At the r2SCAN meta-GGA level, an Ag interstitial (Ag<sub>i</sub>) in corundum (Al<sub>2</sub>O<sub>3</sub>) (charge +1) (remark: such values missed their lab check, which had only other elements; metastable, as the same atoms form a lower defect) shows an Al 2p ΔBE (initial state, defective minus perfect crystal, 2-atom average at 2.3 Å from the defect center) of 0.86 eV, an Al 2p ΔBE (initial state, defective minus perfect crystal, 4-atom average at 2.8 Å from the defect center) of 0.57 eV and an Al 2p ΔBE (initial state, defective minus perfect crystal, 2-atom average at 2.9 Å from the defect center) of 0.56 eV.

At the r2SCAN meta-GGA level, Y- and V-codoped o-HfO<sub>2</sub> (Pca2₁), Y at 9.38% and V at 9.38% of the cation sublattice (stress-free, one quasi-random Hf26Y3V3O64 cell, uniform polarization reversal through the tetragonal structure) (remark: not checked against measurements) shows a switching barrier E<sub>b</sub> of 51.3 meV per formula unit, an energy difference between the reversed and initial states at fixed dopant positions of 10.1 meV per formula unit and a spontaneous polarization P<sub>s</sub> (half the switched charge along c) of 35.6 μC/cm2.

According to PBEsol ΔSCF on r2SCAN+rVV10 geometries, a C atom (in C14H20HfO; bonded to 3 C, and to Mo of the surface) of reacted Hf(MeCp)2Me(OMe) (rearranged) on adsorbate-free Mo (110) facet (coverage 0.65 per nm²) (remark: not checked against measurements; other products may be lower) has a core-level C 1s binding-energy shift (relative to C bonded to 3 C and Hf in gaseous Hf(MeCp)2Me(OMe), after adding the adsorbate-free surface's work function) of -1.26 eV.

At the HSE06 on r2SCAN geometries level, an H atom (neighbours Ga at 1.68 Å (which has 4 O), Zn at 1.71 Å (4 O), Zn at 2.20 Å (4 O); nearest O at 2.38 and 2.41 Å) at an O vacancy holding one H (charge 0; as H on metal; the missing O was bonded to 2 Ga and 2 Zn; nearest metals Ga at 1.8 Å, Zn at 1.8 Å, Zn at 2.5 Å, Ga at 2.6 Å and Zn at 3.3 Å) in a-In–Ga–Zn–O with cation ratio In:Ga:Zn = 1:1:4 (remark: not checked against measurements; a learned potential made the glass; it may ionize in a larger cell; this form is never the stable one in HSE06) shows a ¹H isotropic hyperfine parameter a of 6.6 MHz, a ¹H hyperfine interaction along the principal axis of weakest coupling of 5.4 MHz, an intermediate-magnitude principal value of the ¹H hyperfine tensor of 5.9 MHz and a ¹H A-tensor principal value (largest by absolute value) of 8.6 MHz.

At the HSE06 ΔSCF on r2SCAN+rVV10 geometries level, a surface O atom (bonded to 2 Hf, and to Hf of the adsorbate; 0.1 Å above the adsorbate-free surface's top heavy atom; one of 2 alike) beside intact adsorbed HfCp(NMe2)3 on bare monoclinic HfO2(001) (coverage 0.95 per nm²) (remark: its lab check passed, but had no case like this; the surface is metastable, as it has a lower form; partly dissociated, with a bond stretched by over 18%; a bond of the surface opens) shows a BE(O 1s) relative to E<sub>vac</sub> of the surface prior to adsorption (single-line experimental calibration) of 535.12 eV and an E<sub>B</sub>(O 1s) − E<sub>B</sub>(substrate O 1s) of -0.93 eV.

According to r2SCAN meta-GGA, an O atom (neighbours Ga at 1.94 Å (which has 5 O), Zn at 1.97 Å (4 O), In at 2.20 Å (5 O), In at 2.33 Å (4 O); 2.62 Å from the defect) at an O vacancy with one H 2.5 Å away (charge 0; as H on metal; the missing O was bonded to 2 In and 2 Zn; the metals nearest to the vacant site are In at 2.3 Å, Zn at 2.4 Å, Zn at 2.4 Å, In at 2.8 Å and Zn at 2.9 Å) in InGaZnO<sub>4</sub> in the amorphous state (remark: not checked against measurements; a learned potential made the glass; it may ionize in a larger cell; this form is never the stable one in HSE06) has an oxygen-17 isotropic hyperfine coupling (HFC) of -95.0 MHz, a smallest-magnitude ¹⁷O A-tensor principal component of -87.0 MHz, a ¹⁷O hyperfine tensor eigenvalue of second-largest magnitude of -87.0 MHz and a largest-magnitude ¹⁷O A-tensor principal component of -109 MHz.

At the optB88-vdW//rev-vdW-DF2 level, the HCOOH* → HCOO* + H* step on the (0001) facet of Ru precovered with 1.3 DMBD per nm² (1.59 nm² cell, dmbd: 2,3-dimethylbutadiene) (remark: the same calculation in rev-vdW-DF2 missed its lab check on clean surfaces' barriers; any barrier to entering the layer is left out) shows a transition-state level on the energy profile, with the gas-phase reactant as zero of -0.64 eV.

At the TASK level, a vacancy on an O site near the interface of SiO<sub>2</sub> with polar-face 4H-SiC (structure model 3) (5.2 Å into the amorphous SiO2 from interface 2, the C face, (000-1), of 4H-SiC against SiO2, at a site bonded to 2 Si) (remark: one site in one model; shallow levels aren't counted) shows an equilibrium defect charge at E<sub>F</sub> − E<sub>V</sub> = 0, referenced to the 4H-SiC valence band of 2 e and a lowest-formation-energy charge state at the 4H-SiC conduction band minimum of 0.00 e.

At the PBE0-D3(BJ)/SMD//B3LYP-D4 with 12 explicit outer waters level, H⁺ release from [Fe(C<sub>2</sub>H<sub>3</sub>N<sub>3</sub>)<sub>2</sub>(H<sub>2</sub>O)<sub>4</sub>]³⁺ to form [Fe(C<sub>2</sub>H<sub>3</sub>N<sub>3</sub>)<sub>2</sub>(OH)(H<sub>2</sub>O)<sub>3</sub>]²⁺ in aqueous solution (ligand, in any protonation state: 1,2,4-triazole) (remark: the same calculation in ωB97M-V/SMD missed its lab check; the method's mean absolute error on like measurements is 2.2 log units) shows a pK_a at 25 °C of -1.4.

According to r2SCAN ΔSCF, the Ca-H pair (Ca<sub>La</sub>–H<sub>i</sub>) in rhombohedral perovskite LaAlO<sub>3</sub> (charge 0, atom: Ca with 1 H at 2.26 Å, 11 O at 2.42 to 2.98 Å and 2 Al at 3.05 to 3.06 Å, part of the defect) (remark: such values missed their lab check, which had only other elements) has a Ca 2p BE shift referenced to the calcium-on-lanthanum defect with charge -1 of -0.08 eV, a Ca 2p initial-state CLS vs. Ca_La (q = -1) of -0.03 eV and a final-state contribution to the Ca 2p core-level shift relative to Ca on the La site in charge state -1 of -0.05 eV.

At the PBEsol on HSE06 geometries level, the Ga-Ga pair (Ga<sub>As</sub>–Ga<sub>As</sub>) in zinc-blende GaAs (charge 0, spin 1, about Cs symmetry, nucleus: Ga with 3 As at 2.44 to 2.52 Å and 1 Ga at 2.56 Å, 2.56 Å from the atom with the most spin, mean of 2 alike) (remark: the ground state is unsure; not a gapped ground state in this method) shows a spin-up minus spin-down electron count in the atom's Voronoi cell of 0.028 electrons.

According to r2SCAN with HSE06 band edges, interstitial Ar in Ga7AlAs8 (F-43m) (an ordered alloy, in the growth that favours it most, with chemical potentials relative to the elements of 0 eV for Ar) (remark: a lower state may be missing; not checked against measurements) has a ΔE<sub>f</sub>(q = 0) with the Fermi energy at the VBM of 4.74 eV and an energy of defect formation with the Fermi level at the gap centre of 4.74 eV.